First-principles data

1. NbN (niobium mononitride) (Fm3̄m, cubic), stretched along [111] with all other stress components relaxed to a constant 4 GPa hydrostatic pressure, stress and strain in excess of their hydrostatic values: DFT-r2SCAN (remark: in r2SCAN the structure is unstable, or nearly so, even before it's strained) true stress in tension at 60% strain 103.8 GPa
2. MoP (molybdenum monophosphide) (P6̄m2, hexagonal), WC structure, under uniaxial tensile stress along [0001]: RPBE true stress in tension at 15% strain 30.7 GPa
3. InP (indium(III) phosphide) (F4̄3m, cubic), ordered alloy with Si substituting for 1 of 8 P atoms, electrically neutral F4̄3m cell of In₈P₇Si, tensile test along [111], fully relaxed apart from the imposed strain: DFT-PBEsol true stress in tension at 1% strain 0.77 GPa, true stress in tension at 2.5% strain 1.99 GPa, true stress in tension at 5% strain 4.16 GPa, true stress in tension at 7.5% strain 6.40 GPa, true stress in tension at 10% strain 8.50 GPa, true stress in tension at 12.5% strain 10.3 GPa
4. W (Im-3m), ordered alloy with Pb on 1 of 16 W sites, neutral W15Pb cell of symmetry Pm-3m, in tension along [100], other stresses relaxed: DFT-PBEsol true stress in tension at 1% strain 3.25 GPa, true stress in tension at 2.5% strain 7.68 GPa, true stress in tension at 5% strain 13.7 GPa, true stress in tension at 7.5% strain 18.1 GPa, true stress in tension at 10% strain 20.2 GPa, true stress in tension at 12.5% strain 20.6 GPa
5. Cu (copper) (Fm3̄m, cubic), ordered alloy with Li substituting for 1 of 16 Cu atoms, charge-neutral Cu₁₅Li supercell (Im-3m) under uniaxial tensile stress along [110]: DFT-r2SCAN true stress in tension at 1% strain 1.34 GPa, true stress in tension at 2.5% strain 2.95 GPa, true stress in tension at 5% strain 4.54 GPa, true stress in tension at 6.2% strain 4.95 GPa, true stress in tension at 7.5% strain 5.05 GPa, true stress in tension at 8.1% strain 5.01 GPa
6. MgF₂ (magnesium difluoride) (P4₂/mnm, tetragonal), rutile structure, uniaxial tensile stress along [001]: RPBE true stress in tension at 1% strain 1.43 GPa, true stress in tension at 2.5% strain 3.44 GPa, true stress in tension at 5% strain 6.42 GPa, true stress in tension at 7.5% strain 9.01 GPa, true stress in tension at 10% strain 11.2 GPa, true stress in tension at 12.5% strain 13.0 GPa
7. NbAl3 (I4/mmm), D022 structure, in uniaxial strain normal to (100), lateral lattice held: DFT-r2SCAN (remark: past the first instability in r2SCAN) true stress in tension at 18% strain 30.0 GPa, true stress in tension at 21% strain 31.6 GPa, true stress in tension at 24% strain 32.1 GPa, true stress in tension at 27% strain 31.7 GPa, true stress in tension at 30% strain 30.8 GPa
8. CuI (cuprous iodide) (F4̄3m, cubic), [100] tensile deformation with full transverse and shear relaxation: DFT-PBEsol (remark: past the first instability in r2SCAN) true stress in tension at 45% strain 14.5 GPa, true stress in tension at 47.5% strain 14.9 GPa, true stress in tension at 50% strain 15.3 GPa, true stress in tension at 52.5% strain 15.6 GPa, true stress in tension at 55% strain 15.8 GPa, true stress in tension at 57.5% strain 15.9 GPa
9. SnO (stannous oxide) (P4/nmm, tetragonal), litharge structure, in tension along [001], other stresses relaxed: r²SCAN+rVV10 true stress in tension at 13.8% strain 1.98 GPa, true stress in tension at 15% strain 1.97 GPa, true stress in tension at 17.5% strain 1.96 GPa, true stress in tension at 20% strain 1.92 GPa
10. HfB₂ (hafnium diboride) (P6/mmm, hexagonal), AlB₂ structure, under uniaxial tensile stress along [101̄0]: DFT-PBEsol true stress in tension at 15% strain 37.2 GPa
11. CdSe (cadmium(II) selenide) (P6₃mc, hexagonal), hexagonal wurtzite, tensile loading parallel to [21̄1̄0], cell otherwise free to deform: DFT-PBEsol true stress in tension at 1% strain 0.42 GPa, true stress in tension at 2.5% strain 1.05 GPa, true stress in tension at 5% strain 1.99 GPa, true stress in tension at 7.5% strain 2.82 GPa, true stress in tension at 10% strain 3.56 GPa, true stress in tension at 12.5% strain 4.18 GPa
12. CoSi (cobalt monosilicide) (P2₁3, cubic), B20 structure, tensile strain along [111] with all other stress components zero: RPBE true stress in tension at 1% strain 2.85 GPa, true stress in tension at 2.5% strain 6.76 GPa, true stress in tension at 5% strain 12.3 GPa, true stress in tension at 7.5% strain 17.0 GPa, true stress in tension at 10% strain 20.5 GPa, true stress in tension at 12.5% strain 23.2 GPa
13. CdTe (cadmium(II) telluride) (F4̄3m, cubic), [210] tensile deformation with full transverse and shear relaxation: RPBE true stress in tension at 15% strain 3.93 GPa, true stress in tension at 17.5% strain 4.32 GPa, true stress in tension at 20% strain 4.60 GPa, true stress in tension at 22.5% strain 4.78 GPa, true stress in tension at 25% strain 4.88 GPa, true stress in tension at 27.5% strain 4.91 GPa
14. Ge (Fd-3m), ordered alloy with Bi on 1 of 16 Ge sites, neutral Ge15Bi cell of symmetry F-43m, in tension along [111], other stresses relaxed: DFT-r2SCAN true stress in tension at 1% strain 0.77 GPa, true stress in tension at 2.5% strain 2.13 GPa, true stress in tension at 5% strain 4.50 GPa, true stress in tension at 7.5% strain 6.66 GPa, true stress in tension at 10% strain 8.59 GPa, true stress in tension at 11.2% strain 9.33 GPa
15. AlAs (aluminium arsenide) (F4̄3m, cubic), stretched along [100] with all other stress components relaxed to a constant 8 GPa hydrostatic pressure, stress and strain in excess of their hydrostatic values: DFT-PBEsol (remark: past the first instability in r2SCAN) true stress in tension at 22.5% strain 23.1 GPa, true stress in tension at 25% strain 24.9 GPa, true stress in tension at 27.5% strain 25.5 GPa, true stress in tension at 28.7% strain 25.4 GPa, true stress in tension at 30% strain 24.6 GPa
16. Ga2O3 (R-3c), corundum-type structure, in tension along [2-1-10], other stresses relaxed: DFT-r2SCAN (remark: past the first instability in r2SCAN) true stress in tension at 11.6% strain 25.3 GPa, true stress in tension at 12.1% strain 25.5 GPa, true stress in tension at 12.5% strain 25.3 GPa, true stress in tension at 13.1% strain 24.6 GPa, true stress in tension at 13.8% strain 22.9 GPa, true stress in tension at 15% strain 20.2 GPa